First-principles data

[TM] yttrium boride (YB6) (space group Pm-3m), point defect Ti_Y, 1 in every 8 substituted (remark: doubtful: it includes the strain energy of another functional's geometry): substitutional energy = 3.09 eV
[SevenNet-0+D3(BJ) (machine-learned potential)] Ge2O8SnTi (space group Immm): GH = 101.8 GPa, Hill Young's modulus EH = 260.8 GPa, highest Gamma-point phonon wavenumber of the calculated cell = 778.7 cm⁻¹, energy of mixing ΔE_mix (reference states: SnGeO4 and TiGeO4, both in space group Cmmm) = 19.06 meV per atom, Hill-averaged Poisson ratio = 0.281, longitudinal sound speed in the polycrystalline material = 7.587 km/s
[DFT-r2SCAN] Ge4Si3Sn5 (space group Pm), neutral point defect V_Ge (next to 2 Si and 2 Sn), 24-atom cell, μi = μi(pure element) (remark: doubtful): defect formation energy = 1.47 eV
[DFT (LDA)] BrI5In2K2 (space group P1) (remark: doubtful: it includes the strain energy of another functional's geometry): energy of mixing ΔE_mix (reference states: KInI3 and KInBr3, both in space group R3) = 4.274 meV per atom
[DFT-r2SCAN] Fe-Co-Pt-Ni compound Fe3Co2Pt3Ni4 (space group Pm): electronic density of states near the Fermi level (within about 0.4 eV) = 0.558 states/eV per atom, DOS spin polarization near EF = -43.40 %, maximum atom-resolved spin moment = 3.198 μB
[mBEEF] Se3Te3W2 (space group P-1) (remark: doubtful: it includes the strain energy of another functional's geometry): energy of mixing ΔE_mix (reference states: WTe3 and WSe3, both in space group Cmcm) = 16.96 meV per atom
[PBEsol+DMFT] Ru3Co3Ni2 (space group Pmm2): calculated energy gap = 0.00 eV
[DFT-r2SCAN] lead oxide (PbO2) (space group Pnma), point defect Na_Pb, 1 in every 8 substituted: length of lattice vector a = 8.064 angstrom, lattice parameter b = 3.555 angstrom, lattice parameter c = 5.536 angstrom, average bond length at the dopant site (7 nearest neighbors) = 2.391 angstrom, relative change in volume per atom = -0.795 %